First-principles data

At the HSEsol level, tetragonal CuHg2AlS4 (#82) shows a cell volume per atom of 21.2 Å³ per atom.
At the r²SCAN+rVV10 level, orthorhombic TlPb3Se4 (#65) shows a cell volume per atom of 28.5 Å³ per atom.
At the r²SCAN+rVV10 level, monoclinic Sr2Cu2ThSe5 (#12) shows a cell volume per atom of 24.7 Å³ per atom.
At the r²SCAN+rVV10 level, monoclinic LiZnGaSe3 (#8) shows a cell volume per atom of 22.7 Å³ per atom.
At the r²SCAN level, monoclinic Sc2Ti2N3 (#12) shows a cell volume per atom of 12.0 Å³ per atom.
According to HSE06, tetragonal Ag2ZnSnTe4 (#82) has a cell volume per atom of 32.4 Å³ per atom.
According to r²SCAN, monoclinic Co3Ir5 (#15) has a cell volume per atom of 13.1 Å³ per atom.
At the r²SCAN+rVV10 level, Hg4CdSe5 (I-4m2) shows a cell volume per atom of 28.9 Å³ per atom.
At the r²SCAN level, rhombohedral Sc8N5 (#166) shows a cell volume per atom of 14.4 Å³ per atom.
According to HSE06, AgPt2Se3 (P-3m1) has a cell volume per atom of 21.1 Å³ per atom.
At the r²SCAN level, orthorhombic YNiAl3 (#62) shows a cell volume per atom of 17.3 Å³ per atom.
At the r²SCAN+U level, monoclinic Ca3FeMoO7 (#8) shows a cell volume per atom of 12.6 Å³ per atom.
At the r²SCAN+rVV10 level, Pr3BiTe2 (Cmmm) shows a cell volume per atom of 33.2 Å³ per atom.
At the r²SCAN+rVV10 level, MgB2O4 (Pbcn) shows a cell volume per atom of 9.5 Å³ per atom.
According to r²SCAN, orthorhombic MnHf8Te6 (#59) has a cell volume per atom of 25.2 Å³ per atom.
According to r²SCAN, monoclinic Ag2ZnIn2S5 (#8) has a cell volume per atom of 23.5 Å³ per atom.